WMo$_{2}$O$_{6}$ (No. 60) by r2SCAN+U => Λ$_{50}$ (r2SCAN+U phonon BTE, 300 K) 129.3 nm, Γ$_{4ph}$/Γ$_{total}$ of heat-carrying phonons at 300 K (r2SCAN+U, BTE) 2.5 %
KTa(BO3)2 (R-3) by DD-r2SCANH with spin-orbit coupling => smallest vertical gap relative to the band gap E$_{g}$, both from DD-r2SCANH 0.00 eV
Ag$_{2}$Ti$_{2}$VO$_{6}$(PO$_{4}$) (No. 4) by r2SCAN+rVV10 => net spin moment 0.0 Bohr magnetons per atom
AsP (No. 36) by r2SCAN+D4 => shear modulus μ 20 GPa, tensile modulus 50 GPa
BaCu$_{2}$O$_{4}$ (No. 69), temperature: 300 by DFT-HSE06 => component of the lattice thermal conductivity tensor along c at 300 K (DFT-HSE06, BTE) 25.27 W/(m K)
Ca$_{2}$ThN$_{2}$ (No. 166) by r2SCAN+rVV10 => ΔE$_{f}$ -1.3 eV atom⁻¹
SrSc$_{3}$Te$_{6}$ (No. 12) by DFT-PBEsol => shear modulus μ 15 GPa, tensile modulus 38 GPa
PdAsP (No. 9), (110) facet by DFT-r2SCAN => surface energy 1.1 J m⁻²
ZrSiSe (No. 129) by phonons alone in PBEsol, at 300 K => electron MFP at 300 K 24.1 nm
PbSe$_{2}$ (No. 140), (213) facet by r2SCAN+rVV10 => work function 5.0 eV
MgCoCrS$_{4}$ (No. 74), (211) facet by DFT-r2SCAN => surface energy 0.8 J m⁻²
Mn3Al3Si2N8 (P3m1) by DFT-r2SCAN => shear modulus μ 102 GPa, tensile modulus 259 GPa
KH (No. 63) by DFT-r2SCAN => D$_{calc}$ 1.59 g/cm³, E$_{hull}$ (compound itself excluded from the hull) 48 meV per atom, cohesive energy per atom 1.84 eV atom⁻¹; vs observed: KH (Fm-3m): density 1.4 g/cm³, cohesive energy 88 kcal/mol, or 1.91 eV per atom
Li16Cu32GaGe3Si12 (Im-3m) by DFT-r2SCAN => shear modulus μ 57 GPa, tensile modulus 147 GPa
Tc$_{3}$N$_{2}$ (No. 166) by DFT-r2SCAN => ΔE$_{f}$ -0.1 eV atom⁻¹
BaLa3LuSi3O13 (P63) by DFT-HSE06 => theoretical smallest valence-to-conduction band separation at the same k-point 6.52 eV
rutile (TiO$_{2}$), temperature: 300 by Boltzmann equation in r2SCAN => average phonon broadening relative to mode frequency at 300 K from the BTE with the r2SCAN functional 19.61 %
KHf2SbSe6 (P-31m) by DFT-r2SCAN => bulk modulus B$_{0}$ 22 GPa
Li4Bi3 (Immm), wavelength: 633, thickness: 10 by r2SCAN, for the best-conducting or the mean polarisation => lowest plasmon energy for the electric field along the most conductive direction or averaged over directions 3.64 eV
YWB$_{4}$ (No. 191) by Boltzmann equation in r2SCAN => ratio of coherence conductivity κ$_{c}$ to total lattice thermal conductivity κ$_{L}$ at 300 K (BTE with the r2SCAN functional) 0.40 %, average phonon broadening relative to mode frequency at 300 K from the BTE with the r2SCAN functional 0.49 %
ZnGeAs2 (P-42c) by DFT-HSE06 => ΔE$_{f}$ -0.2 eV atom⁻¹; vs observed: ZnGeAs2 (I-42d): formation enthalpy -73.2 kJ/mol
MgTiB$_{4}$ (No. 47), (001) facet by DFT-r2SCAN => surface energy 2.9 J m⁻²
V$_{5}$O$_{4}$S (No. 194) by DFT-r2SCAN => D$_{calc}$ 5.39 g/cm³, cohesive energy per atom 5.72 eV atom⁻¹
ErScSeS$_{2}$ (No. 62) by DFT-HSE06 (remark: 4f levels left out) => theoretical energy band gap 2.4 eV